Calculated properties

GW (G0W0@r2SCAN) gives BaSr(O₂)₂ (C2/m) a calculated band gap E_g of 5.78 eV.

r2SCAN+rVV10 predicts that PtAsS4 (C2/m) has a bulk resistivity times mean free path along the axis where the product is largest of 112 ×10⁻¹⁶ Ω m².

r2SCAN gives Mg₃PdCu (Cmcm) a mean atomic volume of 16.8 Å3/atom.

r2SCAN+U predicts that Li4MnGeO6 (C2) has an electron effective mass along b of 4.8 m_e, an electron effective mass m_e* at 9° from the (001) normal of 5.6 m_e and an electron effective mass along a direction 9° from [100] of 19 m_e.

r2SCAN gives ZnAuO2 (P-1) an electron effective mass m* of 0.44 m_e.

r2SCAN predicts that Ni6Zn5Al (P2/m) has an unscreened plasma frequency of 6.10 eV, a Fermi-surface rms average of v_F of 7.66 ×10⁵ m/s, an electrical resistivity times electron MFP of 10.7 ×10⁻¹⁶ Ω m², a lowest free-carrier plasma energy of 5.15 eV, a plasma frequency along the direction where it is highest of 7.64 eV and a ρλ product along the best axis of 6.97 ×10⁻¹⁶ Ω m².

r2SCAN+rVV10 gives C4H7N3O4S (P21/c) a heat of formation of -0.55 eV/atom.

r2SCAN gives Ir3Zn5 (Cmmm) an elastic modulus c44 of 97.2 GPa, an elastic modulus c55 of 70.4 GPa and an elastic modulus c66 of 104 GPa.

r2SCAN gives Sc₄SnGeC₂ (P-6m2) a d_NN(Sc–C) of 2.27 Å, a d_NN(Sc–Ge) of 2.94 Å and a d_NN(Sc–Sn) of 3.18 Å.

r2SCAN+U gives Sr2BiCrO6 (C2/m) an effective mass of holes in the b direction of 2.2 m_e, a hole effective mass along a direction 26° from [101] of 2.2 m_e and a hole effective mass along a direction 8° from [10−1] of 3.5 m_e.

r2SCAN predicts that Fe₂AuAl₃ (P4/mmm) has an elastic shear modulus of 71.6 GPa, an E of 181 GPa, a Poisson's ratio ν of 0.26, a crystallographic density D_x of 8.09 g/cc, a modulus of hydrostatic compression of 128 GPa and a universal anisotropy factor A_U of 0.54.

r2SCAN+rVV10 predicts that Cs₄IO₅ (I4) has an electron effective mass m* of 1.20 m_e.

r2SCAN gives Ca₂Ta₂O₇ (C2/m) an EFG V_zz (Ca) of -1.76 ×10²¹ V/m², a η_Q(Ca) of 0.72, an abs(C_Q) for Ca of 1.74 MHz, a highest nuclear quadrupole resonance frequency of calcium of 0.352 MHz, an EFG V_zz (Ta) of 11.3 ×10²¹ V/m² and a η_Q(Ta) of 0.53.

r2SCAN predicts that hcp Pd has an EFG V_zz (Pd) of -1.84 ×10²¹ V/m², a η_Q(Pd) of 0.01, an abs(C_Q) for Pd of 29.3 MHz and a highest nuclear quadrupole resonance frequency of palladium of 8.79 MHz.

r2SCAN+rVV10 predicts that KZnCrTe₃ (P2₁/m) has a hole effective mass along a direction 6° from [101] of 0.29 m_e, an effective mass of holes in the b direction of 1.6 m_e and a hole effective mass along [10−1] of 3.7 m_e.

r2SCAN gives CaEu₂NbO₆ (P2₁/c) an abs(C_Q) for Nb of 20.0 MHz and a highest nuclear quadrupole resonance frequency of niobium of 3.15 MHz.

r2SCAN+rVV10 gives Rb₆H₂I₃Br (C2/m) an abs(C_Q) for Br of 23.9 MHz and a highest nuclear quadrupole resonance frequency of bromine of 12.0 MHz.

r2SCAN+U+rVV10 gives CuFe₂Cl₈ (C2/m) a calculated smallest direct band-gap energy E_g,dir of 0.58 eV.

r2SCAN predicts that BiHfGe₂O₈ (I-4m2) has an abs(C_Q) for Hf of 327 MHz and a highest nuclear quadrupole resonance frequency of hafnium of 70.2 MHz.

r2SCAN gives V₁₂Ni (R-3m) a Ni local moment of 0.28 Bohr magnetons.

r2SCAN gives CaZn₂GaSi (I-4m2) a Zn 3d PDOS per atom integrated over occupied states of 9.9, a centre of gravity of the occupied Zn 3d states with respect to the Fermi energy of -7.75 eV, a Ga 4s PDOS per atom integrated over occupied states of 1.5, a centre of gravity of the occupied Ga 4s states with respect to the Fermi energy of -6.38 eV, a Ga 4p PDOS per atom integrated over occupied states of 2.8 and a centre of gravity of the occupied Ga 4p states with respect to the Fermi energy of -3.59 eV.

HSE06 gives Li₂CaCeS₄ (P2/m) a calculated smallest direct band-gap energy E_g,dir of 2.34 eV, a calculated band gap in the presence of spin-orbit coupling of 1.96 eV and a calculated smallest same-k valence-to-conduction gap with SOC of 2.24 eV.

r2SCAN gives KBaPb₄ (F-43m) a K 3p PDOS per atom integrated over occupied states of 6.0, a centre of gravity of the occupied K 3p states with respect to the Fermi energy of -15.30 eV, a Ba 5p PDOS per atom integrated over occupied states of 6.0, a centre of gravity of the occupied Ba 5p states with respect to the Fermi energy of -14.40 eV, a Pb 6s PDOS per atom integrated over occupied states of 1.8 and a centre of gravity of the occupied Pb 6s states with respect to the Fermi energy of -8.18 eV.

r2SCAN predicts that Rb₄K₃AgF₈ (R-3m) has an EFG V_zz (K) of 1.48 ×10²¹ V/m², a η_Q(K) of 0.48, an abs(C_Q) for K of 2.16 MHz, a highest nuclear quadrupole resonance frequency of potassium of 1.12 MHz, an EFG V_zz (Ag) of 1.73 ×10²¹ V/m² and a η_Q(Ag) of 0.00.